Calculated properties

Calculations on the (0001) face of thorium nitride fluoride (ThNF) in #166 with r²SCAN+rVV10 yield an ionization energy (IE) calculated with a semilocal XC functional of 4.27 eV and an E_vac − E_CBM (semilocal DFT) of 1.72 eV.
With RPBE, we obtain for a (105)-oriented Ge2 In1 La2 Pt2 Sn1 surface in #71 a H adsorption energy (RPBE) of -0.02 eV, an E_ads of CH3 (RPBE) of 0.73 eV and a difference in adsorption energy (H minus CH3) calculated with the RPBE functional of -0.75 eV.